compound	space group	system	theory	result
Sn₄In₃	C2/m, monoclinic	at the lattice parameters of Au₃Sn₄	DFT (PBEsol)	density of states N(E) averaged over approximately EF ± 0.2 eV 0.450 states/eV per atom
SnInPtCa	Cmc2₁, orthorhombic	P = 2 GPa	OFR2	density of states N(E) averaged over approximately EF ± 0.2 eV 0.329 states/eV per atom
BiMg₅Ga₂	I4/mmm, tetragonal	(001) biaxial strain, ε∥ = +1.6%, ε⊥ = 0	DFT (PBEsol)	density of states N(E) averaged over approximately EF ± 0.2 eV 0.422 states/eV per atom; energy difference ΔE with respect to the unstrained lattice 3.324 meV per atom; mean in-plane stress σ∥ (positive = tensile) 1.524 GPa
Fe₄PdCo₂	I4mm, tetragonal	+0.8% (110) biaxial strain	r2SCAN meta-GGA	density of states N(E) averaged over approximately EF ± 0.2 eV 0.507 states/eV per atom; DOS spin polarization near EF -51.68 %; largest local magnetic moment (spin contribution) 3.134 Bohr magnetons; energy difference ΔE with respect to the unstrained lattice 1.462 meV per atom; mean in-plane stress σ∥ (positive = tensile) 2.367 GPa
TiZr₄InN₄	Cm, monoclinic	-	BEEF-vdW	density of states N(E) averaged over approximately EF ± 0.2 eV 0.433 states/eV per atom
CuZn₃S₄	P4̄3m, cubic	under uniaxial strain of +2% in the [111] direction	DFT (PBEsol)	density of states N(E) averaged over approximately EF ± 0.2 eV 0.572 states/eV per atom; energy difference ΔE with respect to the unstrained lattice 2.156 meV per atom; uniaxial stress (tension positive) 1.912 GPa
Mg₆Mo	Fm3̄m, cubic	-	MS-PBEl	density of states N(E) averaged over approximately EF ± 0.2 eV 0.988 states/eV per atom
Zr2Nb2B3	C2/m	-	DFT (PBEsol)	density of states N(E) averaged over approximately EF ± 0.2 eV 0.540 states/eV per atom; shear modulus (VRH average) 94.93 GPa; E_VRH 237.9 GPa; Poisson's ratio (Voigt–Reuss–Hill average) 0.253; polycrystalline longitudinal sound velocity 6.669 km/s; polycrystalline shear wave velocity 3.836 km/s
PtCoW₂	Pmmm, orthorhombic	at the lattice parameters of W₂IrPt	r2SCAN-L	density of states N(E) averaged over approximately EF ± 0.2 eV 0.691 states/eV per atom; average band velocity magnitude at EF 3.844 10⁵ m/s; DOS spin polarization near EF 11.38 %; largest local magnetic moment (spin contribution) 0.970 Bohr magnetons
Ag₅Ti₂	I4/mmm, tetragonal	under uniaxial strain of -0.75% in the [100] direction	DFT (PBEsol)	density of states N(E) averaged over approximately EF ± 0.2 eV 0.444 states/eV per atom; energy difference ΔE with respect to the unstrained lattice 0.415 meV per atom; uniaxial stress (tension positive) -0.851 GPa
ZrWS₂Se₂	P3m1, trigonal	-	SCAN	density of states N(E) averaged over approximately EF ± 0.2 eV 0.292 states/eV per atom
Ir₆AgPt	P4/mmm, tetragonal	-	DFT (PBEsol)	density of states N(E) averaged over approximately EF ± 0.2 eV 1.490 states/eV per atom; shear modulus (VRH average) 141.9 GPa; E_VRH 372.0 GPa; C11 481.3 GPa; C12 251.8 GPa; C13 251.4 GPa